At the LAK on r2SCAN geometries level, a Ga atom (bonded to 4 O; 3.88 Å from the defect) at an O vacancy (charge +2; the missing O was bonded to 3 Ga; nearest metals Ga at 1.8 Å, Ga at 2.3 Å, Ga at 2.4 Å, Ga at 2.5 Å and In at 3.5 Å) in a-InGaO (In:Ga = 1:5) (remark: such values missed their lab check; a learned potential made the glass) shows a ⁷¹Ga quadrupolar coupling constant C_Q of 29.5 MHz.
According to DD-RSH-CAM + a hydrogenic model with r2SCAN's band mass, a substitutional silicon impurity at the arsenic site in ordered AlSb<sub>0.125</sub>As<sub>0.875</sub> [F-43m] (ordered-alloy cell, site 4b, Al coordination number 4, mean interatomic distance to these Al atoms 2.48 Å) (remark: this method missed its lab check) has a (0/-1) CTL above the VBM of 0.08 eV and a (0/-1) CTL below the CBM of 1.71 eV.
According to optB86b-vdW on r2SCAN geometries, a substitutional beryllium impurity at the cobalt site in CoSi<sub>2</sub> [Fm-3m] (remark: not checked against measurements) has a defect formation energy of dissolved Be, chemical potentials fixed by bulk Be and bulk Co of 1.41 eV.
At the r2SCAN on HSE06 geometries level, a complex of a substitutional gallium impurity at the magnesium site and hydrogen at an interstitial site in MgO [Fm-3m] (charge -1, spin 1/2, about C3v symmetry, nucleus: O with 5 Mg at 2.01 to 2.11 Å and 1 Ga at 2.28 Å, 2.28 Å from the atom with the most spin, mean of 3 alike) (remark: this charge is never the stable one; in a test radical the isotropic part was over 25% off the all-electron value) shows a ¹⁷O isotropic hyperfine coupling constant of -136 MHz and an A<sub>dip</sub>(¹⁷O) (A∥ = A<sub>iso</sub> + 2A_dip) of -13.4 MHz.